Q: What does CHGNet 0.3.0 (machine-learned potential) give for Zr2Ti2CN3 in R3m, rhombohedral (uniaxial [0001] strain of +2.4%)?
A: The average volume per atom is 11.2 Å^3/atom.

Task: estimate the PET-OMat-S (machine-learned potential) result for FePd5 in Cmmm, orthorhombic (remark: without LO-TO splitting).
Answer: top zone-centre optical mode 208 cm^-1